First-principles data

- CaScSb2 in I4/mmm, +2.4% biaxial strain parallel to (001): rev-vdW-DF2 density of electronic states g(E) within roughly 0.2 eV on either side of the Fermi level 0.721 states/eV per atom
- WPd2NiGe2 in P-4m2, at p = 12 GPa: DFT (LDA) density of electronic states g(E) within roughly 0.2 eV on either side of the Fermi level 0.984 states/eV per atom